non-crystalline HfO2 with 6.7 surface OH groups per square nanometer, reaction O-H* + Hf(MeCp)2Me(OMe) → O-Hf(MeCp)2Me* + MeOH (Hf(MeCp)2Me(OMe) = methoxo(methyl)bis(methylcyclopentadienyl)hafnium) at a full inhibitor layer of ethanol (bound by EtOH + OH* → C2H5O* + H2O; 5.9 per nm²), 1.19 nm² supercell, gas pressure 10 Pa by transition-state theory on optB88-vdW//r2SCAN+rVV10 (remark: not checked against measurements; a surface atom is drawn up, over an unknown barrier; an unconfirmed saddle; one patch of a glass that a learned potential made; with estimated vibrations) → Arrhenius activation energy for reaction from the adsorbed state (250 °C) 2.84 eV, log10[k(250 °C)/s⁻¹] for the adsorbed precursor state reacting -16.5, common logarithm of the rate coefficient for the reverse process (per second) at 250 °C 4.3, log10 of the reaction probability per impingement at T = 250 °C -25.4
non-crystalline SiO2 with 4.1 surface OH groups per square nanometer, reaction O-[C3H9Si]* + TiBr4 → O-TiBr3* + [C3H9Si]Br at a full inhibitor layer of (dimethylamino)trimethylsilane (bound by SiMe3(NMe2) + H* → SiC3H9* + C2H7N; 2.8 per nm²), 1.45 nm² supercell, gas pressure 10 Pa by transition-state theory on ωB97M-V//r2SCAN+rVV10 (remark: not checked against measurements; one patch of a glass that a learned potential made; the slab has a lower form; with estimated vibrations) → Arrhenius activation energy for reaction from the adsorbed state (400 °C) 1.79 eV, log10[k(400 °C)/s⁻¹] for the adsorbed precursor state reacting -1.3, common logarithm of the rate coefficient for the reverse process (per second) at 400 °C 0.7, log10 of the reaction probability per impingement at T = 400 °C -15.0
clean Cu(111), reaction [C4H9S]* + Ru(PhEt)(Et-chd) → [C4H9S]Ru(PhEt)* + Et-chd (Ru(PhEt)(Et-chd) = (1-ethyl-1,4-cyclohexadiene)(ethylbenzene)ruthenium) at a full inhibitor layer of butanethiol (bound by BuSH → C4H9S* + ½ H2; 6.1 per nm²), less one molecule per cell,, 1.48 nm² supercell, gas pressure 10 Pa by transition-state theory on rev-vdW-DF2//r2SCAN+rVV10 (remark: not checked against measurements; from a constrained structure, not a true saddle; its electronic state is in doubt; with estimated vibrations) → Arrhenius activation energy for reaction from the adsorbed state (250 °C) 4.14 eV, log10[k(250 °C)/s⁻¹] for the adsorbed precursor state reacting -24.0, log10 of the reaction probability per impingement at T = 250 °C -38.4
pristine TiN(100), reaction [C3H4F3S]* + Ru(EtCp)2 → EtCp* + [C3H4F3S]Ru(EtCp) (Ru(EtCp)2 = bis(ethylcyclopentadienyl)ruthenium) at a full inhibitor layer of CF3C2H4SH (bound by CF3C2H4SH → C3H4SF3* + ½ H2; 5.6 per nm²), less one molecule per cell,, 1.78 nm² supercell, gas pressure 10 Pa by transition-state theory on r2SCAN+rVV10 (remark: not checked against measurements; from a constrained structure, not a true saddle; with estimated vibrations) → Arrhenius activation energy for reaction from the adsorbed state (250 °C) 5.88 eV, log10(ν / s⁻¹) of the reaction out of the adsorbed state at 250 °C 13.5, log10[k(250 °C)/s⁻¹] for the adsorbed precursor state reacting -43.1, log10 of the reaction probability per impingement at T = 250 °C -55.6